tetragonal BeZnGe2As4 (I-4, No. 82), uniaxially strained by +1% along [110]
functional: r²SCAN
total energy per atom referenced to zero strain: 0.828 meV atom⁻¹
uniaxial stress (tension positive): 1.246 GPa

6H-silicon carbide, +0.5% equibiaxial strain in (10-10)
functional: GFN1-xTB (tight binding)
total energy per atom referenced to zero strain: 0.790 meV atom⁻¹
mean in-plane stress (negative in compression): 2.237 GPa

tetragonal LaAgOSe (P4/nmm, No. 129), uniaxially strained by -1% along [001]
functional: vdW-DF2
total energy per atom referenced to zero strain: 0.401 meV atom⁻¹
uniaxial stress (tension positive): -0.541 GPa

trigonal zinc(II) oxide (P3m1, No. 156), -1.2% equibiaxial strain in (0001)
functional: PET-OMat-S (machine-learned potential)
total energy per atom referenced to zero strain: 2.493 meV atom⁻¹
mean in-plane stress (negative in compression): -2.721 GPa